Computed values

crystal, symmetry, system, theory, remark, result, expt.
TiNb2WC2, Pm, "N substituting for C (next to 5 Nb and 1 Ti), 1 in 8", r2SCAN+D3(BJ), doubtful: it includes the strain energy of another functional's geometry, substitutional energy -1.67 eV, -
ScHfCu, -, "(100) film, ~8 Å thick, outermost Cu replaced by Ni", DFT-r2SCAN, -, density of states within about 0.2 eV of the Fermi energy 0.892 states/eV per atom; spin polarization around the Fermi energy 3.08 %; max. atomic spin moment ms 0.407 μB, -
HfNbPtS6, "P3m1, no. 156", -, r2SCAN+D3(BJ), -, a 3.517 angstrom; cell parameter along the c axis 16.98 angstrom, -
Co2Ga2Ge, "P-3m1, no. 164", -, MACE-MPA-0 (machine-learned potential), -, lowest optical phonon frequency at Γ (imaginary shown as negative) 121.3 cm-1, -
Rb2ReBr6, "Fm-3m, no. 225", -, DFT-HSE06, not the ground state, atomic volume 34.4 A^3/atom, -
Rb2MnI6, Fm-3m, -, PET-OMat-S (machine-learned potential), -, G_VRH 5.14 GPa; Young's modulus (Voigt–Reuss–Hill average) 12.67 GPa; elastic stiffness c11 12.21 GPa; elastic stiffness c12 5.73 GPa; elastic stiffness c44 7.01 GPa; Poisson's ratio (Voigt–Reuss–Hill average) 0.232, -
CoPtNiSi3, "R3m, no. 160", "(11-20)-oriented surface, 5.6-Å-thick slab", DFT-r2SCAN, "doubtful: the cells may differ in a second way, such as a distortion that only some of them made, so their differences needn't come from the stated change", height difference between the highest and lowest nuclei in the film 3.773 angstrom, -
Mo, "Im-3m, no. 229", "Sr on a lattice site, 1.85% Sr-doped", DFT-r2SCAN, -, density of states within about 0.4 eV of the Fermi energy 0.600 states/eV per atom, -
YIrSi3, "I4mm, no. 107", "(100)-oriented surface, 4.2-Å-thick slab", HSE12s, -, calculated band-gap energy 0.00 eV, -
α-quartz GeO2, "P3_121, no. 152", "substitutional Cd impurity at the Ge site, substituted fraction x = 1/9", mBEEF, -, M_tot per cell 2 μB; max. atomic spin moment ms 0.689 μB, -
Ba3Mg4Zn4, I-42m, "neutral Mg-on-Zn antisite, 33-atom cell, from the pure elements", PET-OMat-S (machine-learned potential), -, E_f 0.41 eV, -
ordered NaNbSe1.5S0.5, "P3m1, no. 156", "(11-20)-oriented surface, 7.0-Å-thick slab", DFT-PBEsol, -, surface energy γ 1.20 J/m^2, -
ordered Ga0.625Al0.375P0.375As0.625, "P3m1, no. 156", "neutral Ga on the Al site (next to 3 As and 1 P), periodic cell with 48 atoms", DD-r2SCANH, -, calculated maximum gap around the Fermi energy 1.880 eV; calculated energy gap between occupied and unoccupied states 1.880 eV, -
ordered Mg0.2Cd0.8S, "I-4m2, no. 119", "neutral S monovacancy (site 2 of 3), 30-atom supercell, elemental reference states", DFT-PBEsol, -, E_f 2.76 eV, -
Cs2Pt2NiSe4, Fmmm, "(110) surface, 5.7 Å film", HSE12s, -, calculated band-gap energy 0.43 eV, -
IrIn3, P42/mnm, "Al substituting for In (8-fold site), 1 in 24", DFT-HSE06, -, substitutional energy -0.34 eV, -
LaTaN2O, "Pmc2_1, no. 26", -, DFT-HSE06, -, a 4.071 angstrom; length of lattice vector b 5.667 angstrom; cell parameter along the c axis 5.742 angstrom; density 9.124 g/cm^3; average distance from each atom to its closest neighbor 2.068 angstrom; shortest interatomic contact 1.914 angstrom, -
PtAgCuAl3, Pmm2, "Zn substituting for Cu, 1 in 4", HISS, -, density of states within about 0.4 eV of the Fermi energy 0.335 states/eV per atom, -
Ca4Zn3Sn, "R-3m, no. 166", -, DFT-PBEsol, -, lowest optical phonon frequency at Γ (imaginary shown as negative) 72.23 cm-1, -
SrGa2S4, "Cccm, no. 66", "substitutional Na impurity at the Sr site, substituted fraction x = 1/4", DFT-r2SCAN, -, calculated maximum gap around the Fermi energy 3.112 eV; calculated energy gap between occupied and unoccupied states 0.000 eV, "undoped SrGa2S4 (orthorhombic, Fddd): band gap 4.4 eV"
vysotskite (PdS), "P4_2/m, no. 84", "substitutional Na impurity at the Pd site (site 1 of 3), 6.25% Na-doped", r2SCAN+D3(BJ), -, calculated energy gap between occupied and unoccupied states 0.000 eV, -
KLi2LuSb2, "C2/m, no. 12", -, DFT-PBEsol, -, orientationally averaged effective hole mass (harmonic average) 0.356 m0; G_VRH 21.32 GPa; Young's modulus (Voigt–Reuss–Hill average) 50.83 GPa; Poisson's ratio (Voigt–Reuss–Hill average) 0.192; longitudinal wave velocity of the polycrystalline aggregate 3.340 km s⁻¹; transverse sound velocity vt of the polycrystalline aggregate 2.062 km s⁻¹, -
BaNbO3, "P6_3/mmc, no. 194", "substitutional vanadium impurity at the Nb site, substituted fraction x = 1/8", DFT-PBEsol, doubtful, substitutional energy -0.04 eV, -
Ca3In3Sn2, Cmcm, "(110) surface, 8.7 Å film", DFT-r2SCAN, -, average distance from each atom to its closest neighbor 3.079 angstrom; height difference between the highest and lowest nuclei in the film 8.000 angstrom; shortest interatomic contact 2.910 angstrom, -
CdHg4Se2Te3, F222, "Bi substituting for Te (next to 4 Hg), 1 in 9", DFT-r2SCAN, -, a 6.411 angstrom; length of lattice vector b 6.391 angstrom; cell parameter along the c axis 32.39 angstrom; average of the 4 shortest interatomic distances from the doping site 2.820 angstrom; volume change per atom 0.487 %, -
HfSeHBr, -, sheet, EV93, doubtful, IP 5.80 eV, -
GdAgCu4, "F-43m, no. 216", -, DFT-HSE06, -, density of states within about 0.4 eV of the Fermi energy 0.387 states/eV per atom; spin polarization around the Fermi energy -14.58 %; max. atomic spin moment ms 7.159 μB, -
SrRh2P2, "P3_221, no. 154", "substitutional Ir impurity at the Rh site (site 2 of 2), substituted fraction x = 1/12", DFT-r2SCAN, -, a 6.730 angstrom; cell parameter along the c axis 7.059 angstrom; average of the 4 shortest interatomic distances from the doping site 2.298 angstrom; volume change per atom -0.003 %, -
ordered Cs0.25Rb0.75MgP, "I4mm, no. 107", -, TASK, -, average electron effective mass 0.43 m0, -
Y3MnAl3Ge2, "P-62m, no. 189", "neutral Y on the Al site, periodic cell with 27 atoms", PBEsol+DMFT, not the ground state, maximum dynamically screened moment of a d shell in the paramagnetic state 2.558 μB; largest unscreened (instantaneous) d-shell local moment 2.950 μB, -
B4PAs2Sb, Cm, "(010) surface, 6.8 Å film", DFT-HSE06, -, calculated lowest direct bandgap 1.593 eV, -
MoN, "P3m1, no. 156", "substitutional Sc impurity at the Mo site, substituted fraction x = 1/18", HISS, -, density of states within about 0.4 eV of the Fermi energy 0.411 states/eV per atom, -